| Formula | Space group | Theory | Result |
|---|---|---|---|
| ordered BiI<sub>0.5</sub>Cl<sub>0.5</sub> | Cm, monoclinic | optB86b-vdW | D<sub>calc</sub> 6.65 g/cm3; E<sub>compound</sub> − E<sub>competing</sub> phases 40 meV/atom |
| monoclinic CuLi<sub>4</sub>SbO<sub>5</sub> | C2/m, No. 12 | r²SCAN | electronic contribution to the dielectric constant from r2SCAN 3.65 |